Simulation summary

[LAK] PdPtSiGe [#26] (remark: doubtful: it includes the strain energy of another functional's geometry): energy of mixing from PdPtGe2 and PdPtSi2 in the Pmc21 structure = 10.77 meV/atom